DFT results

tetragonal WSi2 (I4/mmm), (001) surface, 15.6 Å film; GGA-PBE; surface energy: 2.50 J/m²
(101) C16 NiZr₂ surface, 10.0 Å slab; r²SCAN; mean distance to the nearest neighbour: 2.625 Å; distance between the film's outermost nuclei: 8.672 Å; shortest distance between two atoms: 2.531 Å